Q: What does DFT (r2SCAN) give for trigonal Ti<sub>3</sub>Nb<sub>2</sub>Ga (P-3m1)?
A: The Ga quadrupolar coupling constant C<sub>Q</sub> (absolute value) is 7.70 MHz and the highest NQR transition frequency for Ga is 3.85 MHz.

Task: estimate the r²SCAN+rVV10 result for orthorhombic C<sub>7</sub>H<sub>7</sub>BF<sub>3</sub>KO (Pca2<sub>1</sub>).
Answer: B quadrupolar coupling constant C<sub>Q</sub> (absolute value) 1.80 MHz, highest NQR transition frequency for B 0.899 MHz, zz component of the O electric-field-gradient tensor in its principal axis system 17.3 ×10²¹ V/m², oxygen electric field gradient (EFG) asymmetry parameter 0.72, O quadrupolar coupling constant C<sub>Q</sub> (absolute value) 10.7 MHz and highest NQR transition frequency for O 2.97 MHz

Q: What does r²SCAN+rVV10 give for BaGaBi3 (Pmn21)?
A: The Ga quadrupolar coupling constant C<sub>Q</sub> (absolute value) is 11.3 MHz and the highest NQR transition frequency for Ga is 6.05 MHz.

Task: estimate the r²SCAN+rVV10 result for La3Cu3Bi4 (I-43d).
Answer: Cu quadrupolar coupling constant C<sub>Q</sub> (absolute value) 3.79 MHz, highest NQR transition frequency for Cu 1.89 MHz, zz component of the Bi electric-field-gradient tensor in its principal axis system -40.0 ×10²¹ V/m², bismuth electric field gradient (EFG) asymmetry parameter 0.00, Bi quadrupolar coupling constant C<sub>Q</sub> (absolute value) 408 MHz and highest NQR transition frequency for Bi 68.0 MHz

Task: estimate the DFT (r2SCAN) result for monoclinic NaTiVS<sub>4</sub> (Cm).
Answer: Ti quadrupolar coupling constant C<sub>Q</sub> (absolute value) 10.2 MHz, highest NQR transition frequency for Ti 2.19 MHz, zz component of the V electric-field-gradient tensor in its principal axis system -6.69 ×10²¹ V/m², vanadium electric field gradient (EFG) asymmetry parameter 0.50, V quadrupolar coupling constant C<sub>Q</sub> (absolute value) 8.41 MHz and highest NQR transition frequency for V 1.76 MHz

Task: estimate the DFT (r2SCAN) result for ScHf2Ni4Si4 (Immm).
Answer: Hf quadrupolar coupling constant C<sub>Q</sub> (absolute value) 908 MHz, highest NQR transition frequency for Hf 181 MHz, zz component of the Ni electric-field-gradient tensor in its principal axis system -1.84 ×10²¹ V/m², nickel electric field gradient (EFG) asymmetry parameter 0.81, Ni quadrupolar coupling constant C<sub>Q</sub> (absolute value) 7.22 MHz and highest NQR transition frequency for Ni 3.98 MHz

Q: What does DFT (r2SCAN) give for orthorhombic NiPt<sub>3</sub>Ge<sub>2</sub> (Ibam)?
A: The Ge quadrupolar coupling constant C<sub>Q</sub> (absolute value) is 34.6 MHz and the highest NQR transition frequency for Ge is 5.69 MHz.

Q: What does r²SCAN+rVV10 give for monoclinic Zn(NH<sub>3</sub>)<sub>2</sub>(NH<sub>2</sub>)Br (P2<sub>1</sub>/c)?
A: The Br quadrupolar coupling constant C<sub>Q</sub> (absolute value) is 22.9 MHz and the highest NQR transition frequency for Br is 12.0 MHz.

Task: estimate the DFT (r2SCAN) result for tetragonal SrPtAs (I4<sub>1</sub>md).
Answer: As quadrupolar coupling constant C<sub>Q</sub> (absolute value) 54.7 MHz and highest NQR transition frequency for As 27.8 MHz

Q: What does DFT (r2SCAN) give for LaScGa3 (Cmcm)?
A: The Sc quadrupolar coupling constant C<sub>Q</sub> (absolute value) is 11.6 MHz and the highest NQR transition frequency for Sc is 2.48 MHz.

Task: estimate the DFT (r2SCAN) result for tetragonal MgZn<sub>2</sub>Al<sub>2</sub> (I4/mmm).
Answer: Zn quadrupolar coupling constant C<sub>Q</sub> (absolute value) 18.3 MHz, highest NQR transition frequency for Zn 5.49 MHz and zz component of the Al electric-field-gradient tensor in its principal axis system 0.03 ×10²¹ V/m²

Task: estimate the r²SCAN+U result for rhombohedral Li<sub>2</sub>BiPuO<sub>6</sub> (R-3).
Answer: Bi quadrupolar coupling constant C<sub>Q</sub> (absolute value) 141 MHz, highest NQR transition frequency for Bi 23.5 MHz, zz component of the O electric-field-gradient tensor in its principal axis system 6.49 ×10²¹ V/m², oxygen electric field gradient (EFG) asymmetry parameter 0.17, O quadrupolar coupling constant C<sub>Q</sub> (absolute value) 4.02 MHz and highest NQR transition frequency for O 1.20 MHz

Task: estimate the DFT (r2SCAN) result for orthorhombic KIn(SeO<sub>3</sub>)<sub>2</sub> (Pnma).
Answer: In quadrupolar coupling constant C<sub>Q</sub> (absolute value) 29.6 MHz and highest NQR transition frequency for In 4.89 MHz

Task: estimate the DFT (r2SCAN) result for monoclinic Sr<sub>2</sub>BiPtO<sub>6</sub> (C2/m).
Answer: Bi quadrupolar coupling constant C<sub>Q</sub> (absolute value) 435 MHz and highest NQR transition frequency for Bi 72.5 MHz

Q: What does DFT (r2SCAN) give for monoclinic Ta<sub>2</sub>PdPt<sub>6</sub> (C2/m)?
A: The Pd quadrupolar coupling constant C<sub>Q</sub> (absolute value) is 122 MHz and the highest NQR transition frequency for Pd is 35.7 MHz.

Task: estimate the DFT (r2SCAN) result for orthorhombic LaNiZn<sub>2</sub>Ga (Imm2).
Answer: Ni quadrupolar coupling constant C<sub>Q</sub> (absolute value) 3.65 MHz, highest NQR transition frequency for Ni 2.09 MHz, zz component of the Ga electric-field-gradient tensor in its principal axis system 4.66 ×10²¹ V/m², gallium electric field gradient (EFG) asymmetry parameter 0.35, Ga quadrupolar coupling constant C<sub>Q</sub> (absolute value) 19.2 MHz and highest NQR transition frequency for Ga 9.82 MHz

Task: estimate the r²SCAN+rVV10 result for orthorhombic RbZnSbTe<sub>3</sub> (Cmcm).
Answer: Zn quadrupolar coupling constant C<sub>Q</sub> (absolute value) 7.05 MHz, highest NQR transition frequency for Zn 2.05 MHz, zz component of the Sb electric-field-gradient tensor in its principal axis system 3.18 ×10²¹ V/m², antimony electric field gradient (EFG) asymmetry parameter 0.07, Sb quadrupolar coupling constant C<sub>Q</sub> (absolute value) 41.7 MHz and highest NQR transition frequency for Sb 12.5 MHz

Task: estimate the DFT (r2SCAN) result for Zr3V3N (Fd-3m).
Answer: N quadrupolar coupling constant C<sub>Q</sub> (absolute value) 0.203 MHz and highest NQR transition frequency for N 0.183 MHz

Task: estimate the DFT (r2SCAN) result for tetragonal CaPd<sub>2</sub>Zn<sub>9</sub> (I4<sub>1</sub>/amd).
Answer: Pd quadrupolar coupling constant C<sub>Q</sub> (absolute value) 59.2 MHz and highest NQR transition frequency for Pd 16.1 MHz

Task: estimate the DFT (r2SCAN) result for orthorhombic Zr<sub>2</sub>TaAl (Pmmm).
Answer: Ta quadrupolar coupling constant C<sub>Q</sub> (absolute value) 1367 MHz, highest NQR transition frequency for Ta 284 MHz, zz component of the Al electric-field-gradient tensor in its principal axis system -1.13 ×10²¹ V/m², aluminum electric field gradient (EFG) asymmetry parameter 0.82, Al quadrupolar coupling constant C<sub>Q</sub> (absolute value) 4.01 MHz and highest NQR transition frequency for Al 1.09 MHz

Q: What does DFT (r2SCAN) give for tetragonal Ca<sub>2</sub>NiRuSi<sub>2</sub> (P-4m2)?
A: The Ni quadrupolar coupling constant C<sub>Q</sub> (absolute value) is 5.51 MHz, the highest NQR transition frequency for Ni is 2.75 MHz, the zz component of the Ru electric-field-gradient tensor in its principal axis system is -1.14 ×10²¹ V/m², the ruthenium electric field gradient (EFG) asymmetry parameter is 0.00, the Ru quadrupolar coupling constant C<sub>Q</sub> (absolute value) is 12.7 MHz and the highest NQR transition frequency for Ru is 3.82 MHz.

Task: estimate the DFT (r2SCAN) result for orthorhombic LiClO<sub>4</sub> (Pnma).
Answer: Cl quadrupolar coupling constant C<sub>Q</sub> (absolute value) 1.66 MHz and highest NQR transition frequency for Cl 0.857 MHz

Task: estimate the r²SCAN+U result for monoclinic BaMn(PO<sub>4</sub>)ClF (P2<sub>1</sub>/c).
Answer: Cl quadrupolar coupling constant C<sub>Q</sub> (absolute value) 11.1 MHz, highest NQR transition frequency for Cl 5.59 MHz, zz component of the F electric-field-gradient tensor in its principal axis system 3.19 ×10²¹ V/m² and fluorine electric field gradient (EFG) asymmetry parameter 0.28

Task: estimate the DFT (r2SCAN) result for tetragonal UCo<sub>2</sub>Ge<sub>2</sub> (I4/mmm).
Answer: Ge quadrupolar coupling constant C<sub>Q</sub> (absolute value) 39.5 MHz and highest NQR transition frequency for Ge 6.58 MHz